{"formula": "α-Cr2O3", "case": "sheared by +3.6% between the [11-20] and [1-100] axes", "xc": "RPBE", "max. atomic spin moment ms [μ_B]": 2.449, "experimental value": "unstrained Cr2O3 (R-3c): ordered moment = 2.76 μB (for Cr, extrapolated to 0 K)"}
{"formula": "Mo4AlS8", "sg": "F-43m", "case": "+1.5% biaxial strain in the (001) plane, other dimensions held", "xc": "DFT-LDA", "max. atomic spin moment ms [μ_B]": 0.001}